DFT results

HSE run on Sr2CaNbO6 (P21/c), neutral Sr-on-Ca antisite, 40-atom cell finished: electronic DOS in a window of about ±0.4 eV centered on the Fermi energy = 0.565 states/eV per atom
TASK run on MnCuIn2S4 (I-42m) finished: electronic DOS in a window of about ±0.4 eV centered on the Fermi energy = 0.277 states/eV per atom, spin polarization around the Fermi energy = -65.36 %, largest atomic spin magnetic moment = 4.249 μ_B
rMS-RPBEl run on AlTi2N MAX phase, Mg_Al center, 1 in 8 finished: electronic DOS in a window of about ±0.4 eV centered on the Fermi energy = 0.435 states/eV per atom
r²SCAN+rVV10 run on InPdPtLa (P-6m2), Ni_Pt center, 1 in 8 finished: electronic DOS in a window of about ±0.4 eV centered on the Fermi energy = 0.467 states/eV per atom
OFR2 run on Ir2TaZrSi2 (P2_1/m), Sc_Ta center, 1 in 4 finished: electronic DOS in a window of about ±0.4 eV centered on the Fermi energy = 0.486 states/eV per atom
rev-vdW-DF2 run on Pd2PtTe6 (P-3m1), C_i^0 center, 36-atom cell finished: electronic DOS in a window of about ±0.4 eV centered on the Fermi energy = 0.429 states/eV per atom
r²SCAN run on Pd4CaSr2Sb3 (P-4m2), V_Pd^0 center (site 2 of 3), 30-atom cell finished: electronic DOS in a window of about ±0.4 eV centered on the Fermi energy = 0.425 states/eV per atom
r²SCAN run on MgZnGa (C2/m), neutral Ga vacancy, 24-atom cell (remark: doubtful: a label or description may not fit the structure that was computed) finished: electronic DOS in a window of about ±0.4 eV centered on the Fermi energy = 0.283 states/eV per atom
HSE run on VMoSeTe3 (C2/m) finished: electronic DOS in a window of about ±0.4 eV centered on the Fermi energy = 0.415 states/eV per atom
r²SCAN run on CsF2 (I4/mmm), K_Cs center, 12.5% K finished: electronic DOS in a window of about ±0.4 eV centered on the Fermi energy = 0.564 states/eV per atom
HSEsol run on YB4 (P4/mbm), vanadium at the Y position, 1 in 8 finished: electronic DOS in a window of about ±0.4 eV centered on the Fermi energy = 0.115 states/eV per atom, spin polarization around the Fermi energy = 16.01 %, net spin magnetization integrated over the cell = 1.945 μ_B, largest atomic spin magnetic moment = 2.306 μ_B
GGA-PBEsol run on OsAcRb2O6 (Fm-3m) finished: electronic DOS in a window of about ±0.4 eV centered on the Fermi energy = 0.472 states/eV per atom
LDA run on KLiHgF6 (P312), neutral K interstitial, 27-atom cell (remark: doubtful: the average over energy may be far from the value at the Fermi level itself, and can even change the other way) finished: electronic DOS in a window of about ±0.4 eV centered on the Fermi energy = 0.574 states/eV per atom
GGA-PBEsol run on Sc8N5 (R-3m), V_Sc^0 center (site 3 of 4), 52-atom cell finished: electronic DOS in a window of about ±0.4 eV centered on the Fermi energy = 0.473 states/eV per atom
GGA-PBEsol run on Ga2Au5Ge2 (C2/m), Si_Ga center, 1 in 6 (remark: doubtful: it relaxed to a cell whose proportions differ from the given one's by over 8%) finished: electronic DOS in a window of about ±0.4 eV centered on the Fermi energy = 0.360 states/eV per atom
GGA-PBEsol run on Ag5Al (P4/mmm) finished: electronic DOS in a window of about ±0.4 eV centered on the Fermi energy = 0.276 states/eV per atom
r²SCAN run on MoB (Pnma) finished: electronic DOS in a window of about ±0.4 eV centered on the Fermi energy = 0.505 states/eV per atom, Hill shear modulus = 151.0 GPa, aggregate Young's modulus Y (VRH) = 391.9 GPa, isotropic Poisson ratio (VRH) = 0.297, longitudinal sound velocity v_l (polycrystalline) = 7.813 km s⁻¹, transverse elastic wave velocity in the polycrystal = 4.197 km s⁻¹ [experiment: MoB (α, I41/amd): Young's modulus 345 GPa (298 K)]
r²SCAN run on KB6 (Pm-3m), S_B center, 1 in 24 finished: electronic DOS in a window of about ±0.4 eV centered on the Fermi energy = 0.110 states/eV per atom
vdW-DF run on Sn4AuPd (P4/mmm) finished: electronic DOS in a window of about ±0.4 eV centered on the Fermi energy = 0.513 states/eV per atom
GGA-PBEsol run on Ga5IrTi (P4/mmm), Si_Ga center (11-fold site), 10% Si finished: electronic DOS in a window of about ±0.4 eV centered on the Fermi energy = 0.447 states/eV per atom
LDA run on 2H-NbSe2 (P6_3/mmc) (remark: doubtful: the average over energy may be far from the value at the Fermi level itself, and can even change the other way) finished: electronic DOS in a window of about ±0.4 eV centered on the Fermi energy = 0.759 states/eV per atom
HSE run on MoSi7C8 (I-4m2), Ga substituting for Si (site 2 of 2), 1 in 14 finished: electronic DOS in a window of about ±0.4 eV centered on the Fermi energy = 0.073 states/eV per atom, spin polarization around the Fermi energy = 99.98 %, net spin magnetization integrated over the cell = 3 μ_B, largest atomic spin magnetic moment = 0.928 μ_B
r²SCAN+SOC run on infinite-layer CuCaO2, W_Ca center, 12.5% W finished: electronic DOS in a window of about ±0.4 eV centered on the Fermi energy = 0.303 states/eV per atom
TM run on MgSc3Ru2 (P4/mmm), Ni substituting for Ru, 1 in 8 finished: electronic DOS in a window of about ±0.4 eV centered on the Fermi energy = 0.554 states/eV per atom
HSE12s run on SnHfS2Te2 (Cm) finished: electronic DOS in a window of about ±0.4 eV centered on the Fermi energy = 0.208 states/eV per atom
AM05 run on CaBaSb (P4/nmm) finished: electronic DOS in a window of about ±0.4 eV centered on the Fermi energy = 1.183 states/eV per atom
GGA-PBEsol run on IrScY (Pnma) finished: electronic DOS in a window of about ±0.4 eV centered on the Fermi energy = 0.963 states/eV per atom, Hill shear modulus = 17.48 GPa, aggregate Young's modulus Y (VRH) = 49.49 GPa, isotropic Poisson ratio (VRH) = 0.416, longitudinal sound velocity v_l (polycrystalline) = 3.779 km s⁻¹, transverse elastic wave velocity in the polycrystal = 1.434 km s⁻¹
r²SCAN run on Cr6ZrP4 (P-6m2) finished: electronic DOS in a window of about ±0.4 eV centered on the Fermi energy = 0.995 states/eV per atom
LDA run on Pt3CoTi4Si4 (Pm), Ni_Pt center (site 2 of 3), 1 in 6 finished: electronic DOS in a window of about ±0.4 eV centered on the Fermi energy = 0.604 states/eV per atom
r²SCAN run on Sn2AlAgBa (C2) finished: electronic DOS in a window of about ±0.4 eV centered on the Fermi energy = 0.305 states/eV per atom
r²SCAN run on InPt6Ti (P4/mmm), N_i^0 center, 32-atom cell finished: electronic DOS in a window of about ±0.4 eV centered on the Fermi energy = 0.462 states/eV per atom
optPBE-vdW run on Ta4N5 (I4/m), P_N center (4-fold site), 1 in 20 finished: electronic DOS in a window of about ±0.4 eV centered on the Fermi energy = 0.245 states/eV per atom